Simulation summary

| compound | symmetry | system | method | result |
|---|---|---|---|---|
| AuNaK2O | #123 | - | r²SCAN | me* 0.37 m₀ |
| CsF2 | #139 | under +3.6% shear between [110] and [001] | PBEsol | density of states within about 0.2 eV of the Fermi energy 0.460 states/eV per atom; Fermi velocity averaged over the Fermi surface 4.975 10⁵ m/s; strain-induced change in total energy 0.823 meV atom⁻¹; τ 0.359 GPa |
| Co4ScMg | #216 | - | vdW-DF2 | net magnetization 0.77 μ_B/atom |
| lanthanum yttrium oxide (LaYO3) | #187 | - | r²SCAN | length of lattice vector a 6.158 Å; c 3.149 Å; density 4.428 g/cc; mean nearest-neighbour distance 2.338 Å; average distance from Y to its 6 nearest neighbors 2.313 Å |